- 3C-SiC, point defect Mg_Si, q = -2, without phonon-carrier scattering: r2SCAN + T-matrix and Boltzmann transport (remark: this method missed its lab check on dopants that give free carriers; the defect's scattering is probably a little low; may not be converged in the phonon mesh) critical defect density nc for a 10% loss of lattice thermal conductivity (LTC) at 300 K 1.3e+19 cm^-3, critical defect density nc for a 50% loss of lattice thermal conductivity (LTC) at 300 K 3.5e+20 cm^-3
- diamond (C), point defect W_C, neutral defect with 2 unpaired electrons: r2SCAN + T-matrix and Boltzmann transport (remark: this method missed its lab check; leaves out scattering by the defect's spin or reorientation) critical defect density nc for a 10% loss of lattice thermal conductivity (LTC) at 300 K 1.2e+18 cm^-3, critical defect density nc for a 50% loss of lattice thermal conductivity (LTC) at 300 K 1.5e+19 cm^-3
- corundum (Al2O3), oxygen vacancies, charge state +2, free-carrier scattering neglected, directionally averaged: PBEsol (partly with r2SCAN force constants) + T-matrix and Boltzmann transport (remark: the same calculation in r2SCAN missed its lab check on dopants that give free carriers; the defect's scattering is probably a little low; a lower structure may have been missed; this charge state may not be the stable one) critical defect density nc for a 10% loss of lattice thermal conductivity (LTC) at 300 K 5e+19 cm^-3, critical defect density nc for a 50% loss of lattice thermal conductivity (LTC) at 300 K 7.2e+20 cm^-3
- zinc-blende GeSi [F-43m, no. 216], point defect Nb_Ge, ordered structure, charge state -1, 2 unpaired electrons, free-carrier scattering neglected: PBEsol (partly with r2SCAN force constants) + T-matrix and Boltzmann transport (remark: the same calculation in r2SCAN missed its lab check on dopants that give free carriers; leaves out scattering by the defect's spin or reorientation; from a small supercell, whose images affect the defect strongly; the real, disordered material conducts heat much less well) critical defect density nc for a 10% loss of lattice thermal conductivity (LTC) at 300 K 2.6e+18 cm^-3, critical defect density nc for a 50% loss of lattice thermal conductivity (LTC) at 300 K 4.8e+19 cm^-3